{"compound": "LiCaAlH6", "space_group": "P312", "method": "r²SCAN", "theoretical least direct gap [eV]": 3.43}
{"compound": "TlPb2Te2Br", "space_group": "I4/mmm", "method": "HSE06", "theoretical least direct gap [eV]": 1.67}
{"compound": "Bi2NiFeO6 (bismuth nickel iron oxide)", "space_group": "R3", "method": "r2SCAN+U", "theoretical least direct gap [eV]": 0.95}
{"compound": "IrBr3 (iridium(III) bromide)", "space_group": "C2/m", "method": "HSE06", "theoretical least direct gap [eV]": 2.84}
{"compound": "NiP8 (nickel phosphide)", "space_group": "C2/m", "method": "HSE06", "theoretical least direct gap [eV]": 1.35}
{"compound": "MoTeBr", "space_group": "P-1", "method": "HSE06+D3", "theoretical least direct gap [eV]": 1.16, "density [g/cm³]": 7.27, "energy above competing phases [meV/atom]": 109}
{"compound": "Pb2ZnI6 (lead zinc iodide)", "space_group": "Pm", "method": "HSE06", "theoretical least direct gap [eV]": 3.20}
{"compound": "FeO (iron(II) oxide)", "space_group": "C2/c", "method": "PBE0", "theoretical least direct gap [eV]": 3.13, "density [g/cm³]": 5.87, "experiment": "FeO (Fm-3m): density 5900 kg/m³ (293 K)"}
{"compound": "A-type yttrium oxide", "space_group": "P-3m1", "method": "HSE06", "theoretical least direct gap [eV]": 6.08, "density [g/cm³]": 5.57, "energy above competing phases [meV/atom]": 72, "experiment": "Y2O3 (Ia-3): band gap 5.6 eV (approximate); Y2O3 (bcc, Ia-3): density 5.03 g/cm³"}
{"compound": "ordered PbTe0.8Se0.2", "space_group": "R-3m", "method": "HSE06", "theoretical least direct gap [eV]": 1.04}
{"compound": "KRhO2", "space_group": "R-3m", "method": "r2SCANh", "theoretical least direct gap [eV]": 3.11, "density [g/cm³]": 5.80}
{"compound": "Sr2HgAs2 (strontium mercury arsenide)", "space_group": "Cmc2_1", "method": "HSE06", "theoretical least direct gap [eV]": 0.70}